Calculations on the recoil ejection of F from the surface of hydroxylated monoclinic HfO2(001), with 7.6 bridging OH per nm², then modified (OH replaced by F: 0.9 per nm²) (T = 0 K, cell area A = 1.06 nm², E_recoil = 9.518 eV, outward and ⊥ surface, F bound to 2 substrate Hf atoms, height −0.60 Å relative to the topmost atom, single trajectory) with r2SCAN molecular dynamics (remark: the fragment may still share charge with the slab where its flight was stopped) yield a kinetic energy of F along the surface normal at t = 5.58 fs of 8.56 eV, a kinetic energy of F along the surface normal at t = 11.61 fs of 7.00 eV, a kinetic energy of F along the surface normal at t = 17.13 fs of 5.88 eV, a kinetic energy of F along the surface normal at t = 24.39 fs of 4.87 eV, a kinetic energy of F along the surface normal at t = 32.31 fs of 4.16 eV and a kinetic energy of F along the surface normal at t = 39.35 fs of 3.72 eV.